{"compound": "rhombohedral Nb2W2C3", "space_group": "R3m", "method": "r2SCAN meta-GGA", "ΔEf [eV/atom]": -0.31}
{"compound": "MoBr3", "space_group": "C2/m", "system": "on the lattice of MoCl3", "method": "HSE06 hybrid DFT", "net magnetization [Bohr magnetons per atom]": 0.00}
{"compound": "trigonal In2Ga2PSb3", "space_group": "P3m1", "system": "+1.6% strain along [0001], no Poisson relaxation", "method": "HSE06 hybrid DFT", "energy relative to the unstrained structure [meV atom⁻¹]": 2.674, "stress along the uniaxial loading direction (positive for tension) [GPa]": 1.762}
{"compound": "orthorhombic TiMo3", "space_group": "Cmcm", "method": "HSE06 hybrid DFT", "density of states N(E) averaged over approximately EF ± 0.2 eV [states/eV per atom]": 0.682}
{"compound": "tetragonal Ti2Bi", "space_group": "I4/mmm", "method": "r2SCAN meta-GGA", "unit-cell parameter a [Å]": 4.148, "lattice parameter c [Å]": 14.27, "mass density [g/cm^3]": 8.246, "mean nearest-neighbor separation [Å]": 2.924, "shortest Bi–neighbor distance in the first coordination shell [Å]": 2.919, "distance from Bi to its farthest first-shell neighbor [Å]": 2.955}
{"compound": "tetragonal BSi2As", "space_group": "I-42d", "method": "DFT (PBEsol)", "bulk modulus [GPa]": 112}
{"compound": "tetragonal CaZnMo2O8", "space_group": "I-4", "method": "DFT (PBEsol)", "ΔEf [eV/atom]": -2.14}
{"compound": "trigonal BaSrPd2P2", "space_group": "P-3m1", "method": "r2SCAN meta-GGA", "room-temperature resistivity [uOhm cm]": 28.4}